Simulation summary

We ran r2SCAN with spin–orbit coupling on electrons in AuGaSe2 (space group P4_2/m) and found that its Seebeck coefficient at 300 K (doping 1e+18 per cm³) is -453 μV/K, its Seebeck coefficient at 300 K (doping 1e+19 per cm³) is -261 μV/K, its Seebeck coefficient at 300 K (doping 1e+20 per cm³) is -109 μV/K and its Seebeck coefficient at 300 K (doping 1e+21 per cm³) is -40 μV/K. We ran HSE06 with spin–orbit coupling on holes in K(HF)(H2PO4) (space group P2_1/c) (remark: The holes are so heavy that they may hop rather than move in bands, which the calculation assumes) and found that its Seebeck coefficient at 300 K (doping 1e+18 per cm³) is 730 μV/K, its Seebeck coefficient at 300 K (doping 1e+19 per cm³) is 531 μV/K, its Seebeck coefficient at 300 K (doping 1e+20 per cm³) is 333 μV/K and its Seebeck coefficient at 300 K (doping 1e+21 per cm³) is 138 μV/K. When electrons in Ba5Sn3 (space group I4/mcm) is calculated with HSE06 with spin–orbit coupling, the Seebeck coefficient at 300 K (doping 1e+18 per cm³) is 46 μV/K, the Seebeck coefficient at 300 K (doping 1e+19 per cm³) is 42 μV/K, the Seebeck coefficient at 300 K (doping 1e+20 per cm³) is -18 μV/K and the Seebeck coefficient at 300 K (doping 1e+21 per cm³) is -33 μV/K. When electrons in barium magnesium fluoride (BaMgF4) (space group Cmcm) is calculated with HSE06 with spin–orbit coupling, the Seebeck coefficient at 300 K (doping 1e+18 per cm³) is -406 μV/K, the Seebeck coefficient at 300 K (doping 1e+19 per cm³) is -215 μV/K and the Seebeck coefficient at 300 K (doping 1e+20 per cm³) is -69 μV/K. We ran HSE06 with spin–orbit coupling on electrons in Ca3Te2S (space group P-3m1) and found that its Seebeck coefficient at 300 K (doping 1e+18 per cm³) is -485 μV/K, its Seebeck coefficient at 300 K (doping 1e+19 per cm³) is -290 μV/K, its Seebeck coefficient at 300 K (doping 1e+20 per cm³) is -117 μV/K and its Seebeck coefficient at 300 K (doping 1e+21 per cm³) is -30 μV/K. We ran HSE06 with spin–orbit coupling on electrons in Y2Ti2O5S2 (space group I4/mmm) and found that its Seebeck coefficient at 300 K (doping 1e+18 per cm³) is -562 μV/K, its Seebeck coefficient at 300 K (doping 1e+19 per cm³) is -365 μV/K, its Seebeck coefficient at 300 K (doping 1e+20 per cm³) is -173 μV/K and its Seebeck coefficient at 300 K (doping 1e+21 per cm³) is -30 μV/K. We ran HSE06 with spin–orbit coupling on holes in BaAg2GeSe4 (space group I222) and found that its Seebeck coefficient at 300 K (doping 1e+18 per cm³) is 366 μV/K, its Seebeck coefficient at 300 K (doping 1e+19 per cm³) is 179 μV/K and its Seebeck coefficient at 300 K (doping 1e+20 per cm³) is 53 μV/K. We ran HSE06 with spin–orbit coupling on electrons in pyrite-type RuS2 (space group Pa-3) and found that its Seebeck coefficient at 300 K (doping 1e+18 per cm³) is -370 μV/K, its Seebeck coefficient at 300 K (doping 1e+19 per cm³) is -183 μV/K and its Seebeck coefficient at 300 K (doping 1e+20 per cm³) is -54 μV/K. We ran HSE06 with spin–orbit coupling on electrons in YCuSnSeS2 (space group Cmcm) and found that its Seebeck coefficient at 300 K (doping 1e+18 per cm³) is -554 μV/K, its Seebeck coefficient at 300 K (doping 1e+19 per cm³) is -357 μV/K, its Seebeck coefficient at 300 K (doping 1e+20 per cm³) is -170 μV/K and its Seebeck coefficient at 300 K (doping 1e+21 per cm³) is -32 μV/K. When electrons in La3AgO6 (space group P2/m) is calculated with HSE06 with spin–orbit coupling, the Seebeck coefficient at 300 K (doping 1e+18 per cm³) is -586 μV/K, the Seebeck coefficient at 300 K (doping 1e+19 per cm³) is -389 μV/K, the Seebeck coefficient at 300 K (doping 1e+20 per cm³) is -200 μV/K and the Seebeck coefficient at 300 K (doping 1e+21 per cm³) is -49 μV/K. When holes in AgZn2GaO4 (space group I-42m) is calculated with HSE06 with spin–orbit coupling, the Seebeck coefficient at 300 K (doping 1e+18 per cm³) is 734 μV/K, the Seebeck coefficient at 300 K (doping 1e+19 per cm³) is 536 μV/K, the Seebeck coefficient at 300 K (doping 1e+20 per cm³) is 341 μV/K and the Seebeck coefficient at 300 K (doping 1e+21 per cm³) is 166 μV/K. When holes in niobium phosphide (NbP) (space group I4_1md) is calculated with HSE06 with spin–orbit coupling, the Seebeck coefficient at 300 K (doping 1e+18 per cm³) is -18 μV/K, the Seebeck coefficient at 300 K (doping 1e+19 per cm³) is -11 μV/K, the Seebeck coefficient at 300 K (doping 1e+20 per cm³) is 52 μV/K and the Seebeck coefficient at 300 K (doping 1e+21 per cm³) is 29 μV/K. We ran r2SCAN with spin–orbit coupling on electrons in LaPO4 (space group P6222) (remark: The electrons are so heavy that they may hop rather than move in bands, which the calculation assumes) and found that its Seebeck coefficient at 300 K (doping 1e+18 per cm³) is -860 μV/K, its Seebeck coefficient at 300 K (doping 1e+19 per cm³) is -661 μV/K, its Seebeck coefficient at 300 K (doping 1e+20 per cm³) is -463 μV/K and its Seebeck coefficient at 300 K (doping 1e+21 per cm³) is -265 μV/K. When electrons in BaIr2B2 (space group I4/mmm) is calculated with r2SCAN with spin–orbit coupling (remark: The undoped crystal's own electrons and holes change the coefficient by 10 μV/K or more up to 10²¹ per cm³ at 300 K, up to 10²¹ at 600 K and up to 10²¹ at 900 K, and the second set's often at heavier doping and lower temperature too. Those values, of which some even have their sign reversed, hang on the overlap, and on giving electrons and holes the same relaxation time. r2SCAN can close a real gap. HSE06 gives these bands no gap), the Seebeck coefficient at 300 K (doping 1e+18 per cm³) is 5 μV/K, the Seebeck coefficient at 300 K (doping 1e+19 per cm³) is 5 μV/K, the Seebeck coefficient at 300 K (doping 1e+20 per cm³) is 6 μV/K and the Seebeck coefficient at 300 K (doping 1e+21 per cm³) is 9 μV/K. When electrons in CaZn2N2 (space group P-3m1) is calculated with HSE06 with spin–orbit coupling, the Seebeck coefficient at 300 K (doping 1e+18 per cm³) is -278 μV/K, the Seebeck coefficient at 300 K (doping 1e+19 per cm³) is -110 μV/K and the Seebeck coefficient at 300 K (doping 1e+20 per cm³) is -30 μV/K. When holes in SrGa2SiO6 (space group C2/c) is calculated with HSE06 with spin–orbit coupling, the Seebeck coefficient at 300 K (doping 1e+18 per cm³) is 612 μV/K, the Seebeck coefficient at 300 K (doping 1e+19 per cm³) is 414 μV/K, the Seebeck coefficient at 300 K (doping 1e+20 per cm³) is 223 μV/K and the Seebeck coefficient at 300 K (doping 1e+21 per cm³) is 76 μV/K. When holes in Sr2Mg(BO3)2 (space group C2/m) is calculated with HSE06 with spin–orbit coupling, the Seebeck coefficient at 300 K (doping 1e+18 per cm³) is 646 μV/K, the Seebeck coefficient at 300 K (doping 1e+19 per cm³) is 448 μV/K, the Seebeck coefficient at 300 K (doping 1e+20 per cm³) is 253 μV/K and the Seebeck coefficient at 300 K (doping 1e+21 per cm³) is 91 μV/K. We ran hybrid DFT (HSE06) on holes in ordered Sb2Se2.25S0.75 (space group P-1) and found that its Seebeck coefficient at 300 K (doping 1e+18 per cm³) is 593 μV/K, its Seebeck coefficient at 300 K (doping 1e+19 per cm³) is 396 μV/K, its Seebeck coefficient at 300 K (doping 1e+20 per cm³) is 204 μV/K and its Seebeck coefficient at 300 K (doping 1e+21 per cm³) is 47 μV/K. We ran r2SCAN with spin–orbit coupling on holes in cesium tellurite (Cs2TeO3) (space group P321) and found that its Seebeck coefficient at 300 K (doping 1e+18 per cm³) is 723 μV/K, its Seebeck coefficient at 300 K (doping 1e+19 per cm³) is 525 μV/K, its Seebeck coefficient at 300 K (doping 1e+20 per cm³) is 328 μV/K and its Seebeck coefficient at 300 K (doping 1e+21 per cm³) is 138 μV/K. We ran r2SCAN with spin–orbit coupling on electrons in C8H8CaO8 (space group P-1) and found that its Seebeck coefficient at 300 K (doping 1e+18 per cm³) is -576 μV/K, its Seebeck coefficient at 300 K (doping 1e+19 per cm³) is -379 μV/K, its Seebeck coefficient at 300 K (doping 1e+20 per cm³) is -192 μV/K and its Seebeck coefficient at 300 K (doping 1e+21 per cm³) is -60 μV/K. When electrons in SrGa2O(BO3)2 (space group R32) is calculated with HSE06 with spin–orbit coupling, the Seebeck coefficient at 300 K (doping 1e+18 per cm³) is -416 μV/K, the Seebeck coefficient at 300 K (doping 1e+19 per cm³) is -224 μV/K and the Seebeck coefficient at 300 K (doping 1e+20 per cm³) is -75 μV/K. When electrons in Ba8ZrTi7O24 (space group I4mm) is calculated with HSE06 with spin–orbit coupling, the Seebeck coefficient at 300 K (doping 1e+18 per cm³) is -522 μV/K, the Seebeck coefficient at 300 K (doping 1e+19 per cm³) is -324 μV/K, the Seebeck coefficient at 300 K (doping 1e+20 per cm³) is -131 μV/K and the Seebeck coefficient at 300 K (doping 1e+21 per cm³) is -25 μV/K. When holes in BaZr2F10 (space group C2/c) is calculated with r2SCAN with spin–orbit coupling (remark: The holes are so heavy that they may hop rather than move in bands, which the calculation assumes), the Seebeck coefficient at 300 K (doping 1e+18 per cm³) is 778 μV/K, the Seebeck coefficient at 300 K (doping 1e+19 per cm³) is 580 μV/K, the Seebeck coefficient at 300 K (doping 1e+20 per cm³) is 381 μV/K and the Seebeck coefficient at 300 K (doping 1e+21 per cm³) is 180 μV/K. When electrons in CaP3 (space group P-1) is calculated with HSE06 with spin–orbit coupling, the Seebeck coefficient at 300 K (doping 1e+18 per cm³) is -279 μV/K, the Seebeck coefficient at 300 K (doping 1e+19 per cm³) is -117 μV/K and the Seebeck coefficient at 300 K (doping 1e+20 per cm³) is -34 μV/K.